Computed values

When La2ScTiO6 (P4/mmm) (at 4.5 GPa) is calculated with GGA-PBE, the density of states within about 0.2 eV of the Fermi level is 0.481 states/eV per atom and the spin polarisation near the Fermi level is 12.49 %.
We ran GGA-PBEsol on tetragonal Bi2O2Se (I4/mmm, #139) (+0.75% [001] uniaxial strain) (remark: without LO-TO splitting) and found that its top optical phonon is 440 cm-1.